Q: What does PBEsol on r2SCAN+rVV10 geometries give for (La, N) co-substituted perovskite SrZrO3 (1 La on Sr sites and 1 N on O sites per 8 formula units) (most stable configuration found, stress-free, Pm symmetry, pseudocubic setting (a ≤ b ≤ c)) (remark: not checked against measurements)?
A: The avg. Zr Born effective charge (BEC, aa component) is 5.90 e, the mean Born charge of zirconium in the b direction is 5.79 e, the Born effective charge along c averaged over all Zr ions is 6.07 e, the avg. O Born effective charge (BEC, aa component) is -2.89 e, the mean Born charge of oxygen in the b direction is -2.84 e and the Born effective charge along c averaged over all O ions is -2.78 e.

Q: What does PBEsol on r2SCAN+rVV10 geometries give for perovskite (BaZrO3)_8 containing 1 substitutional Mg at Ba positions (stress-free, space group Amm2, pseudocubic axes a ≤ b ≤ c) (remark: not checked against measurements)?
A: The avg. Zr Born effective charge (BEC, aa component) is 6.07 e, the mean Born charge of zirconium in the b direction is 5.89 e, the Born effective charge along c averaged over all Zr ions is 5.89 e, the avg. O Born effective charge (BEC, aa component) is -2.89 e, the mean Born charge of oxygen in the b direction is -2.85 e and the Born effective charge along c averaged over all O ions is -2.85 e.

Task: estimate the PBEsol on r2SCAN+rVV10 geometries result for perovskite CaTiO3 with 6 Ba for Ca and 6 Zr for Ti in 8 formula units (one quasi-random cell, stress-free, space group P1, pseudocubic axes a ≤ b ≤ c) (remark: not checked against measurements).
Answer: avg. Zr Born effective charge (BEC, aa component) 6.14 e, mean Born charge of zirconium in the b direction 6.18 e, Born effective charge along c averaged over all Zr ions 5.99 e, avg. Ti Born effective charge (BEC, aa component) 6.01 e, mean Born charge of titanium in the b direction 5.91 e and Born effective charge along c averaged over all Ti ions 5.06 e